First-principles data

[PBEsol] silicon at the coincidence-lattice interface of molybdenum (110) with the tantalum-terminated (0001) face of WC-type TaN, Γ = 1/1.05 atoms/nm², 15:14 interface supercell, twisted by 0.4°, TaN lattice strained 1.4% and -0.7% (remark: the same calculation in r2SCAN missed its lab check; an idealized interface, with no sites tried inside the TaN): Rice-Wang strengthening energy per solute atom (positive = strengthening, negative = embrittling), solute remaining on the TaN surface = 0.29 eV
[PBEsol + Boltzmann transport with a constant mean free path] YCuIn intermetallic (No. 189), r2SCAN-relaxed structure (remark: not checked against measurements): Δρ⊥/ρ0 (orbital, averaged over three axes, Bλ = 100 T·nm) = 1.1 %, Δρ⊥/ρ0 (orbital, averaged over three axes, Bλ = 1000 T·nm) = 33 %, relative resistivity change from orbital motion in a longitudinal magnetic field, averaged over three axes at Bℓ = 100 T nm = 0.53 %, relative resistivity change from orbital motion in a longitudinal magnetic field, averaged over three axes at Bℓ = 1000 T nm = 13 %
[RPBE on rescaled r2SCAN geometries] TiAl (titanium monoaluminide) (No. 123), suspended (001)-oriented film, 0.61 nm in thickness,, indices of the four-atom cell, 3 atomic layers, both faces Al-terminated, 300 K, current along [1-10] (remark: not checked against measurements): ballistic electrical conductance per unit width with a rigid -0.2 eV shift of the Fermi level = 5.05 G₀/nm, ballistic electrical conductance per unit width with a rigid -0.1 eV shift of the Fermi level = 3.88 G₀/nm, ballistic electrical conductance per unit width with a rigid +0.1 eV shift of the Fermi level = 2.89 G₀/nm, ballistic electrical conductance per unit width with a rigid +0.2 eV shift of the Fermi level = 3.94 G₀/nm
[B2GP-PLYP-D3(BJ)//ωB97X-D3(BJ)] gaseous IrHCl2⁺, quartet, cation of: dichlorohydridoiridium (remark: the doublet is spin-contaminated, so the true gap may differ much): doublet–quartet electronic energy gap (ED − EQ) = 0.15 eV